First-principles data

## tetragonal Cs₂K₃LiO₂Te in P-4m2, #115
DFT (r2SCAN) results
volume: 32.8 Å^3/atom

## monoclinic Cs₂PbSe₃ in C2/m, #12, at 3 gigapascals
DFT-PBEsol results
volume: 33.0 Å^3/atom